Simulation summary

Ca2CdTeO6 [P21/c, #14] by r2SCAN shifted to the HSE06 gap => energy at which direct absorption first reaches 1 per micrometre 4.45 eV, calculated onset–gap separation (E_onset − E_gap) 0.68 eV, energy at which direct absorption first reaches 10 per micrometre 4.84 eV, direct optical absorption coefficient α at λ = 589 nm 0.00 per μm, ideal solar cell efficiency for a 0.5 μm thick absorber with direct absorption only 0.0 %